Simulation summary

[HSE06] Bi₂CsKPb₂ (space group Cm), As-on-Bi substitution (As_Bi), on 1 of 12 sublattice sites: density of states within about 0.4 eV of the Fermi level = 0.056 states/eV per atom
[MACE-MPA-0 (machine-learned potential)] Cu₂NiSi (space group I4̄m2): elastic constant C44 = 84.79 GPa, Poisson's ratio (Hill average) = 0.344, longitudinal speed of sound in a polycrystal = 5.670 km/s, transverse speed of sound in a polycrystal = 2.763 km/s, elastic Debye temperature = 410.9 K
[HSE06] W3TaMo2Al2 (space group Pmm2): calculated band gap = 0.0 eV
[PBEsol+D3] CsRbLi2Br4 (space group Imm2): mean electron effective mass = 0.36 electron masses
[r2SCAN] GaSiSr (space group P6̄m2): lattice constant a = 4.179 Å, lattice constant c = 4.734 Å
[PBEsol] LiCl (space group P63/mmc), neutral H interstitial, 48-atom cell (remark: doubtful): largest spin moment on one atom = 0.304 μB
[LDA] Ag2HgO4 (space group I41/a), Cd substituting for Ag, 1 in 8: calculated gap between filled and empty levels = 0.052 eV
[PBEsol] AsCuLa (space group Cmcm): density of states within about 0.4 eV of the Fermi level = 0.621 states/eV per atom
[r2SCAN] Mn2FeInN (space group P4/mmm), neutral Fe vacancy, 30-atom cell, from the pure elements: formation energy = 0.2 eV
[rev-vdW-DF2] Mg2Sc2Ag3 (space group R-3m) (remark: doubtful: it includes the strain energy of another functional's geometry): formation energy = -0.2 eV per atom
[r2SCAN+rVV10] PtS₁₀Sn₄ (space group P3̄m1), P-on-S substitution (P_S) (site 3 of 5), on 1 of 30 sublattice sites: net spin moment of the cell = 1 μB, largest spin moment on one atom = 0.445 μB
[HSEsol] P₂W (space group C2/m), Sn-on-P substitution (Sn_P) (8-fold site), on 1 of 24 sublattice sites: density of states within about 0.4 eV of the Fermi level = 0.239 states/eV per atom
[r2SCAN+D3(BJ)] (110) RuZr₅ surface (space group P4/mmm), film thickness 9.2 Å: density of states within about 0.2 eV of the Fermi level = 1.116 states/eV per atom
[LDA] AlAsSSi (space group P3m1), atomically thin sheet, 1-layer (remark: doubtful): ionization potential = 5.9 eV
[r2SCAN] La₂O₇Zr₂ (space group Fd3̄m), P-on-O substitution (P_O) (next to 4 La), on 1 of 28 sublattice sites: net spin moment of the cell = 1 μB, largest spin moment on one atom = 0.334 μB
[PET-OMat-S (machine-learned potential)] MgSe₄SiTl₂ (space group I4̄2m): volume = 28 Å³ per atom
[r2SCAN] Pb2CdSnSe4 (space group R3m), (11-20) surface, 4.2 Å film: surface energy = 0.2 J/m²
[vdW-DF-C09] GaIr₂Mg₂ (space group P4/mbm), neutral Mg vacancy (V_Mg), periodic cell with 40 atoms: density of states within about 0.4 eV of the Fermi level = 0.221 states/eV per atom
[LDA] Li8TeS3 (space group Pm-3m) (remark: doubtful: it includes the strain energy of another functional's geometry): energy of mixing from Li2S and Li2Te in the Fm-3m structure = 36.51 meV/atom
[r2SCAN] Cs2ScAgF6 (space group Fm-3m), neutral Ag-on-Sc antisite, 40-atom cell, from the pure elements: formation energy = 11.3 eV
[rev-vdW-DF2] IrMg₄Zn (space group I4/m), Ag-on-Ir substitution (Ag_Ir), on 1 of 10 sublattice sites (remark: doubtful: it includes the strain energy of another functional's geometry): substitution energy = 1.0 eV
[HISS] Co₂CuSi₂ (space group P4/mbm), Au-on-Co substitution (Au_Co), on 1 of 12 sublattice sites: density of states within about 0.4 eV of the Fermi level = 0.174 states/eV per atom
[r2SCAN] Al₅GaP₆ (space group P31m), neutral Ga antisite on the Al site (Ga_Al) (site 1 of 2), 36-atom host supercell, chemical potentials taken from the elemental phases: formation energy = 0.5 eV
[r2SCAN] Ag₆Ca₂Zn (space group P3̄m1): volume = 21 Å³ per atom